At the HSE06 level, Sb2O2S in C2/c shows a calculated direct gap Eg,dir of 1.770 eV.
At the PBEsol level, Hf2 Pd1 in I4/mmm (remark: doubtful) shows a D(E) averaged from about 0.2 eV below to about 0.2 eV above EF of 0.594 states/eV per atom and an average band velocity magnitude at EF of 4.848 10⁵ m/s.
According to HSEsol, Ca1 Ge1 Sr1 in F-43m has a calculated direct gap Eg,dir of 0.886 eV.
According to rev-vdW-DF2, CdMgSSe in P-4m2 has a directional harmonic mean hole mass ⟨1/mh*⟩⁻¹ of 0.414 m_0.
At the RPA@PBEsol level, WPd2 in Immm (remark: doubtful: it includes the strain energy of another functional's geometry) shows a ΔEf of -0.10 eV per atom.
At the r2SCAN level, TaPt8 in I4/mmm shows a volume of 15.4 Å³ per atom.
According to MACE-MPA-0 (machine-learned potential), In1 Ni1 Sc1 Zn1 in F-43m has a bulk elastic modulus of 97 GPa.
According to MACE-MPA-0 (machine-learned potential), As3 Hg1 Mg1 P1 Sn2 in P1 has a ΔEf of -0.14 eV per atom.